Q: What does PBEsol give for Ga5AlP4As2 in P3m1 (remark: doubtful)?
A: The static dielectric constant is 14.9.

Task: estimate the HSE06 result for Cr3Ga in Fm-3m.
Answer: net magnetic moment μ 0.79 μ_B/atom

Task: estimate the HSE06 result for LuSi2TaO8 in I-4m2.
Answer: calculated E_g 5.18 eV

Task: estimate the mBEEF result for Al3In5 in Amm2.
Answer: density of electronic states g(E) within roughly 0.4 eV on either side of the Fermi level 0.443 states/eV per atom

Task: estimate the PBEsol result for Sc2HfCu in P4/mmm.
Answer: bulk modulus 87 GPa

Task: estimate the PBEsol result for Pt2NiGa in P4/mmm.
Answer: calculated E_g 0.00 eV

Q: What does r2SCAN give for LiIn2SbTe2 in I-4m2 (+1.5% isotropic strain within the (110) plane)?
A: The energy relative to the unstrained structure is 1.788 meV atom⁻¹ and the average in-plane normal stress (+ tensile, − compressive) is 0.551 GPa.

Q: What does r2SCAN give for Heusler ZrRu2Sn?
A: The density of electronic states g(E) within roughly 0.2 eV on either side of the Fermi level is 0.086 states/eV per atom.

Task: estimate the PBEsol result for iron disilicide (FeSi2) in P4/mmm (-1.6% isotropic strain within the (001) plane) (remark: without LO-TO splitting).
Answer: highest-frequency Γ mode without LO–TO splitting 554 cm-1

Task: estimate the PBEsol result for Ti4AlAsN2 in P-6m2.
Answer: density of electronic states g(E) within roughly 0.2 eV on either side of the Fermi level 0.461 states/eV per atom, modulus of rigidity (Hill average) 111.7 GPa, Young's modulus (Voigt–Reuss–Hill average) 275.5 GPa, elastic stiffness coefficient c11 287.6 GPa, elastic stiffness coefficient c12 99.53 GPa and elastic stiffness coefficient c13 115.2 GPa

Task: estimate the WC result for SrCaPt3Zn in R3m (5 GPa).
Answer: atomic volume 18.1 Å³/atom

Q: What does r2SCAN give for RbK2InCl4 in P2/m (+0.75% isotropic strain within the (001) plane)?
A: The unit-cell edge length a is 7.860 Å, the cell length b is 4.548 Å, the unit-cell parameter c is 7.822 Å, the volumetric mass density is 2.648 g/cm^3, the mean nearest-neighbour (NN) spacing is 3.174 Å and the smallest first-neighbour distance of indium is 3.229 Å.